Computed values

Compound  Space group  Theory  Bulk modulus [GPa]
Sr2Pb4TeSe5  C2  PET-OMat-S (machine-learned potential)  42
rhombohedral Cs4BeP2  R-3m  PBE0+SOC  15
hexagonal Ca3Pd2Ga3Ge  P-62m  GGA-PBEsol  65
YSc4AlN6  C2/m  PET-OMat-S+D3(BJ) (machine-learned potential)  193
trigonal K2PbSnAs2  P3m1  PET-MAD-S 1.6+D3(BJ) (machine-learned potential)  29
BeCu2Br4  I-42m  PET-MAD-S 1.6 (machine-learned potential)  28
monoclinic Sc6Te4S  C2/m  PET-OMat-S (machine-learned potential)  52
monoclinic FeMnPtPd2Ni3  Pm  r²SCAN  184
orthorhombic Sr2Zn2In5Ga  Amm2  GGA-PBEsol  49
monoclinic Y4Ag4SeS3Te4  Pm  MACE-MPA-0 (machine-learned potential)  54
tetragonal Mg2SnSiAs4  I-4  GGA-PBEsol  56
hexagonal Ti6PtGe2  P-62m  GGA-PBEsol  148
BeNaAgSnSe4  I-4  PET-OMAD-S (machine-learned potential)  46
tetragonal Ti4Ru5Ga  P4/mmm  GGA-PBEsol  232
Sc2Cu4Al5Ga  Cmmm  GGA-PBEsol  110
tetragonal TaW3GeSi7  P4mm  HSE  224
tetragonal Cs2TaBr4I2  I4/mmm  GGA-PBEsol  12
trigonal Ti3IrCo2  P-3m1  GGA-PBEsol  198
rhombohedral Pd3Tl2SeS  R3m  HSE  55
V2MoB4  Immm  PET-OMat-S (machine-learned potential)  275
tetragonal Fe5Ga2Si  I4/mmm  SevenNet-0 (machine-learned potential)  164
orthorhombic Cu4In2SnBi  Pmm2  r²SCAN  85
Sc4SbP2S  Cmmm  PET-MAD-S 1.6 (machine-learned potential)  85
orthorhombic CoNi3Cu2  Pmn2_1  EAM (force field)  147